DFT results

DFT-r2SCAN gives ZrCoAs [F-43m, no. 216] (biaxially strained by -1.2% in the (001) plane) a minimum optical phonon frequency ω$_{min}$ at the Γ point (imaginary modes negative) of 213.6 cm⁻¹, an orientation-averaged phonon thermal conductivity at 300 K of 23.10 W/(m·K), a lattice contribution to the thermal conductivity normal to the c axis at 300 K of 23.34 W/(m·K), a c-axis lattice thermal conductivity at 300 K of 22.62 W/(m·K) and an orientation-averaged phonon thermal conductivity at 300 K for isotopically pure material of 23.90 W/(m·K). DFT-r2SCAN gives CuAuZnPbSe$_4$ [I-4, no. 82] a minimum optical phonon frequency ω$_{min}$ at the Γ point (imaginary modes negative) of 25.80 cm⁻¹. rVV10 gives GaSeBr [P2$_1$/m, no. 11] (in the GaSeCl lattice) a minimum optical phonon frequency ω$_{min}$ at the Γ point (imaginary modes negative) of 39.91 cm⁻¹. DFT-HSE06 gives K$_3$Na$_6$As$_2$P [Immm, no. 71] (biaxially strained by +1.5% in the (010) plane) a minimum optical phonon frequency ω$_{min}$ at the Γ point (imaginary modes negative) of 42.74 cm⁻¹. DFT-PBEsol gives MnPd$_5$ [P-62m, no. 189] (applied [1-100]–[11-20] shear of +4.5%) (remark: not the ground state) a minimum optical phonon frequency ω$_{min}$ at the Γ point (imaginary modes negative) of 97.25 cm⁻¹. DFT-PBEsol predicts that Sr$_2$Pb$_4$Te$_5$S [C2/m, no. 12] (in the Sr$_2$Sn$_4$Te$_5$S lattice) has a minimum optical phonon frequency ω$_{min}$ at the Γ point (imaginary modes negative) of 35.68 cm⁻¹. DFT-r2SCAN gives zincblende BeS (biaxially strained by -1.5% in the (001) plane) a minimum optical phonon frequency ω$_{min}$ at the Γ point (imaginary modes negative) of 569.2 cm⁻¹. PET-MAD-S 1.6 (machine-learned potential) gives W$_2$N [P6$_3$/mmc, no. 194] a minimum optical phonon frequency ω$_{min}$ at the Γ point (imaginary modes negative) of 89.23 cm⁻¹. DFT-PBEsol gives Al$_3$BP$_3$As [Pmm2, no. 25] (biaxially strained by +0.5% in the (001) plane) a minimum optical phonon frequency ω$_{min}$ at the Γ point (imaginary modes negative) of 87.38 cm⁻¹, an orientation-averaged phonon thermal conductivity at 300 K of 29.07 W/(m·K) and an orientation-averaged phonon thermal conductivity at 300 K for isotopically pure material of 29.17 W/(m·K). DFT-r2SCAN gives GaAl$_4$PSb$_4$ [R3m, no. 160] (biaxially strained by +1% in the (0001) plane) a minimum optical phonon frequency ω$_{min}$ at the Γ point (imaginary modes negative) of 39.53 cm⁻¹. DFT (LDA) predicts that ZnGeN$_2$ [P6$_3$/mmc, no. 194] has a minimum optical phonon frequency ω$_{min}$ at the Γ point (imaginary modes negative) of -51.08 cm⁻¹. MACE-MPA-0 (machine-learned potential) gives Sc$_2$Cu$_3$In$_2$ [R-3m, no. 166] a minimum optical phonon frequency ω$_{min}$ at the Γ point (imaginary modes negative) of 59.51 cm⁻¹. SevenNet-l3i5 (machine-learned potential) gives CrCo$_2$In Heusler alloy a minimum optical phonon frequency ω$_{min}$ at the Γ point (imaginary modes negative) of -64.82 cm⁻¹. EAM (force field) gives Pt$_3$Au$_2$ [R-3m, no. 166] (applied [11-20]–[0001] shear of +3%) a minimum optical phonon frequency ω$_{min}$ at the Γ point (imaginary modes negative) of 34.35 cm⁻¹. DFT-PBEsol gives CuAl2-type Ta2Ni [I4/mcm] (-1.5% biaxial strain in the (001) plane) a minimum optical phonon frequency ω$_{min}$ at the Γ point (imaginary modes negative) of 76.78 cm⁻¹. DFT-r2SCAN gives MgCu$_2$GeTe$_3$Se [Cm, no. 8] a minimum optical phonon frequency ω$_{min}$ at the Γ point (imaginary modes negative) of 51.52 cm⁻¹. DFT-r2SCAN predicts that HfRuIrAl [F-43m, no. 216] ([111] axis strained uniaxially by +1%) has a minimum optical phonon frequency ω$_{min}$ at the Γ point (imaginary modes negative) of 170.8 cm⁻¹. DFT-PBEsol gives In4NP3 [R3m] (+3% biaxial strain in the (0001) plane, other dimensions held) a minimum optical phonon frequency ω$_{min}$ at the Γ point (imaginary modes negative) of 42.64 cm⁻¹. DFT-r2SCAN gives AgIn$_2$PSe$_2$ [I-4m2, no. 119] (biaxially strained by +1% in the (001) plane, cell otherwise fixed) a minimum optical phonon frequency ω$_{min}$ at the Γ point (imaginary modes negative) of 32.19 cm⁻¹. HSE12s gives Y$_2$ZrN$_3$ [P-3m1, no. 164] a minimum optical phonon frequency ω$_{min}$ at the Γ point (imaginary modes negative) of 135.9 cm⁻¹. DFT-PBEsol gives Sr$_2$ZrO$_4$ [Pbam, no. 55] a minimum optical phonon frequency ω$_{min}$ at the Γ point (imaginary modes negative) of 80.95 cm⁻¹, an orientation-averaged phonon thermal conductivity at 300 K of 6.412 W/(m·K) and an orientation-averaged phonon thermal conductivity at 300 K for isotopically pure material of 6.439 W/(m·K). PET-MAD-S 1.6 (machine-learned potential) predicts that AgZn2InSe4 [I-42m] has a minimum optical phonon frequency ω$_{min}$ at the Γ point (imaginary modes negative) of 43.80 cm⁻¹. PET-MAD-S 1.6 (machine-learned potential) gives Be2CdSSe2 [Cmc21] (on the lattice of Be2ZnSSe2) a minimum optical phonon frequency ω$_{min}$ at the Γ point (imaginary modes negative) of 59.10 cm⁻¹. PET-OMAD-S (machine-learned potential) gives Cs$_2$PdS$_2$ [Immm, no. 71] a minimum optical phonon frequency ω$_{min}$ at the Γ point (imaginary modes negative) of 52.58 cm⁻¹.